Simulation summary

Crystal, Symmetry, Functional, Average Bader volume of Th [Å3], Average Bader volume of Zn [Å3], Average Bader volume of P [Å3], Average Bader volume of N [Å3]
ThZnPN, R-3m, r²SCAN, 19.8, 13.6, 24.5, 15.1